DFT results

[DFT (PBEsol)] Co1 Ti2 (No. 139), uniaxial strain ∥ [110]: +2.4%, transverse dimensions constant: electronic density of states near the Fermi level (within about 0.2 eV) = 0.920 states/eV per atom, average Fermi velocity = 2.745 10⁵ m/s, spin polarization near E_F = 3.92 %, maximum atom-resolved spin moment = 0.391 μB, E_strain = 5.830 meV/atom, applied uniaxial stress (σ > 0 for tension) = 5.566 GPa
[DFT (r2SCAN)] In1 O6 Sn2 Ta1 (No. 225): electron band mass = 0.28 m_e